Computed values

amorphous Ga-Zn-O with Ga:Zn = 1:5, Zn atom (bonded to 3 O; to 4 O without the defect; 1.52 Å from the defect) at an O vacancy (charge 0; the missing O was bonded to 4 Zn; nearest metals Zn at 1.5 Å, Zn at 1.6 Å, Zn at 2.3 Å, Zn at 2.4 Å and Zn at 3.6 Å)
functional: DFT (r2SCAN)
remark: such values missed their lab check; a learned potential made the glass
quadrupole coupling C_Q of ⁶⁷Zn: -11.7 MHz
field-gradient asymmetry η: 0.76

monoclinic HfO$_2$ [P2$_1$/c, monoclinic], substitutional Sr on the Hf site, net spin 0 μB at charge 0 and 1 μB at charge -1, in a metastable form at charge -1
functional: DD-r2SCAN
remark: one charge is never the lowest (negative U); one vibration describes it poorly; from an extrapolated curve; such values missed their lab check
Huang Rhys factor (charge 0, from the geometry of charge -1): 39